GGA-PBE gives neutral $\mathrm{V_{O}}$ (site 3 of 3) in orthorhombic HfZr$_{3}$O$_{8}$ (space group #71) (24-atom supercell, referenced to the pure elements) a ΔE$_{f}$ of 6.80 eV. revPBE predicts that trigonal Cu$_{2}$Al$_{3}$(0001) surface (space group #164) (10.1 Å slab) (remark: doubtful: it includes the strain energy of another functional's geometry) has an E$_{surf}$ of 1.12 J m-2. AM05 gives neutral $\mathrm{Se_{Ni}}$ in tetragonal LiAlNi$_{4}$Se$_{8}$ (space group #119) (supercell size: 28 atoms) a density of electronic states g(E) within roughly 0.4 eV on either side of the Fermi level of 0.614 states/eV per atom. WC gives $\mathrm{Sn_{Sb}}$ in cubic LiZnSb (site fraction 1/8) (remark: doubtful) a cell spin magnetic moment of 0.008 μ_B and a largest single-site spin moment (m$_{max}$) of 0.001 μ_B.